Computed values

rev-vdW-DF2 predicts that adsorbed H$_2$O on Ru(0001) bearing 0.6 preadsorbed 4-isopropyltoluene (p-cymene) molecules per nm² (1.59 nm² cell, cymene: p-cymene) has a nearest surface Ru distance from adsorbate O of 2.31 angstrom and a r(O–H) within the adsorbate of 0.98 angstrom.